First-principles data

ScNiF6 (space group R-3), at 6 GPa
functional: optB86b-vdW
magnetization M: 0.12 Bohr magnetons per atom